Calculated properties

When a freestanding (010)-oriented Hf₀.₅Zr₀.₅O₂ thin film 4 cation layers thick, cut from the ferroelectric orthorhombic Pca2_1 phase (polar axis along c, alternating Hf and Zr planes, clean surfaces) is calculated with r2SCAN on r2SCAN+rVV10 geometries (remark: not checked against measurements), the specific surface energy (mean of both faces) is 1.9 J m⁻², the E − E(bulk monoclinic P21/c) is 860.4 meV per cation, the E_rel of the parent crystal (reference: bulk monoclinic P21/c) is 54.6 meV per cation and the absolute vacuum-level difference between the two surfaces is 0.00 eV.

When an isolated slab with 5 metal-atom layers built from bulk antipolar Pbca HfO₂ in the (210) orientation (pristine surface, indexed using lattice parameters 10.0, 5.2 and 5.0 Å) is calculated with PBEsol on r2SCAN+rVV10 geometries (remark: not checked against measurements), the specific surface energy (mean of both faces) is 1.8 J m⁻², the E − E(bulk monoclinic P21/c) is 855.1 meV per cation, the E_rel of the parent crystal (reference: bulk monoclinic P21/c) is 42.3 meV per cation and the absolute vacuum-level difference between the two surfaces is 0.10 eV.

When a freestanding (011)-oriented monoclinic ZrO₂ (P21/c) thin film with a thickness of 8 cation layers (5 H₂O adsorbed on each surface per 38 Å² cell) is calculated with r2SCAN+rVV10 (remark: this method missed its lab check), the specific surface energy (mean of both faces, relative to the crystal and free H2O at 0 K) is -0.8 J m⁻² and the mean H₂O uptake energy per molecule, relative to the adsorbate-free film (negative if downhill) is -1.254 eV.

When a freestanding anatase (I41/amd) TiO₂ (001) slab with 6 cation layers (2×2 supercell, 1 H₂O adsorbed on each surface per 57 Å² cell) is calculated with r2SCAN on r2SCAN+rVV10 geometries (remark: the same calculation in r2SCAN+rVV10 missed its lab check), the specific surface energy (mean of both faces, relative to the crystal and free H2O at 0 K) is 0.8 J m⁻² and the mean H₂O uptake energy per molecule, relative to the adsorbate-free film (negative if downhill) is -1.341 eV.

We ran r2SCAN on r2SCAN+rVV10 geometries on the 4-cation-layer α-Al₂O₃(112̄0) slab (corundum, R3̄c) in vacuum (pristine surface, indexed using lattice parameters 4.8, 4.8 and 13.0 Å) (remark: not checked against measurements) and found that its specific surface energy (mean of both faces) is 2.3 J m⁻², its energy relative to the bulk α (corundum, R-3c) phase is 634.0 meV per cation and its absolute vacuum-level difference between the two surfaces is 0.00 eV.

We ran r2SCAN+rVV10 on a freestanding (100)-oriented film of rocksalt MgO (Fm-3m, 8 cation layers thick) (2×2 supercell, 2 NH₃ adsorbed on each surface per 35 Å² cell) (remark: not checked against measurements) and found that its specific surface energy (mean of both faces, relative to the crystal and free NH3 at 0 K) is 0.7 J m⁻² and its energy relative to the bulk rock salt (Fm-3m) phase and free NH3 at 0 K is 99.5 meV per cation.

We ran r2SCAN+rVV10//rev-vdW-DF2 on the Ni₂Al₃ (101̄2) surface in P3̄m1 (outer planes as cut: Al/AlNi/AlNi/Al at depths of 0.0/0.7/1.3/2.0 Å, axes: 4.0 × 4.0 × 4.9 Å) (remark: not checked against measurements) and found that its specific surface energy (at mid-range chemical potentials) is 2.2 J m⁻².

We ran LDA on rescaled PBEsol geometries on the Al₃Sc (243) surface (L12 structure, unreconstructed, vicinal to (111), second lowest-energy edge termination in PBEsol at midway chemical potentials, whose least coordinated atom is Al with 6 neighbours, with 0.33 fewer Sc atoms per period than the crystal and its terraces would have) (remark: not checked against measurements) and found that its specific surface energy (chemical potentials midway between the pure elements' limits) is 1.7 J m⁻².

When a free-standing (10-10) film of 6 cation layers cut from wurtzite (P63mc) ZnO (bare) is calculated with LDA on r2SCAN+rVV10 geometries (remark: not checked against measurements), the specific surface energy (mean of both faces) is 1.1 J m⁻², the E − E_bulk(wurtzite, P63mc) is 198.1 meV per cation and the absolute vacuum-level difference between the two surfaces is 0.01 eV.

When the ZrSi₂ (021) surface in Cmcm (outer planes as cut: Si/Zr/Zr/Si at depths of 0.0/0.7/0.9/1.6 Å, axes: 3.7 × 14.8 × 3.7 Å) is calculated with r2SCAN+rVV10//rev-vdW-DF2 (remark: not checked against measurements), the specific surface energy (at mid-range chemical potentials) is 2.1 J m⁻².

When the NbAl₃ (211) surface in I4/mmm (outer planes as cut: Al/Al/Nb/Al at depths of 0.0/0.4/0.8/1.3 Å, axes: 3.8 × 3.8 × 8.6 Å) is calculated with r2SCAN+rVV10//rev-vdW-DF2 (remark: not checked against measurements), the specific surface energy (at mid-range chemical potentials) is 2.5 J m⁻².

When the Ni₂Si (110) surface in Pnma (outer planes as cut: Ni/Si/Si/Ni at depths of 0.0/0.1/0.4/0.5 Å, axes: 5.0 × 3.7 × 7.0 Å) is calculated with rev-vdW-DF2 (remark: not checked against measurements), the specific surface energy (at mid-range chemical potentials) is 2.2 J m⁻², the specific surface energy (Si-poor limit) is 2.3 J m⁻² and the specific surface energy (Si-rich limit) is 2.2 J m⁻².

When a free-standing (100) film of 7 cation layers cut from body-centred tetragonal (P42/mnm) GaN (pristine surface, indexed using lattice parameters 5.5, 5.5 and 3.2 Å) is calculated with PBEsol on r2SCAN+rVV10 geometries (remark: not checked against measurements), the specific surface energy (mean of both faces) is 1.2 J m⁻², the E − E_bulk(wurtzite, P63mc) is 302.3 meV per cation, the energy of the crystal that it was cut from relative to the bulk wurtzite (P63mc) phase is 114.1 meV per cation and the absolute vacuum-level difference between the two surfaces is 0.00 eV.

When the (001) surface of CuAl in C2/m (outer planes as cut: Cu/Cu/Al/Al at depths of 0.0/0.1/1.3/1.5 Å, axes: 12.1 × 4.1 × 6.9 Å) is calculated with optB88-vdW//rev-vdW-DF2 (remark: not checked against measurements), the specific surface energy (at mid-range chemical potentials) is 1.6 J m⁻².